DFT results

| compound | space group | system | method | remark | result |
|---|---|---|---|---|---|
| TlScF6 | No. 148 | pressure: 15 GPa | r2SCAN | - | cell volume per atom 11.8 Å3/atom |
| MgInAlO4 | No. 160 | +2% [0001] uniaxial strain, lateral dimensions fixed | PBEsol | - | strain energy per atom 3.331 meV per atom; uniaxial stress σ (positive in tension) 5.092 GPa |
| NbAsS | Immm | on the lattice of NbPS | PBEsol | without LO-TO splitting | highest Γ-point phonon frequency 406 cm⁻¹ |
| La4Pd2Zn2BC | I4/mmm | +2.4% uniaxial strain along [100], other dimensions held | PBEsol | without LO-TO splitting | highest Γ-point phonon frequency 803 cm⁻¹ |